First-principles data

| Compound | Case | Method | ¹⁴N isotropic hyperfine coupling constant [MHz] | Axial part b of the ¹⁴N hyperfine interaction (A∥ = a_iso + 2b) [MHz] | ¹⁴N NQCC [MHz] | Spin-up minus spin-down electron count in the atom's Voronoi cell [electrons] |
|---|---|---|---|---|---|---|
| AlN | hafnium substitutional on aluminum adjacent to a vacant nitrogen site, charge +1, spin 1/2, about Cs symmetry, nucleus: N with 4 Al at 1.88 to 1.91 Å, 3.57 Å from the atom with the most spin, mean of 2 alike | DD-PBE0 on HSE06 geometries | 5.72 | 0.76 | 0.46 | 0.015 |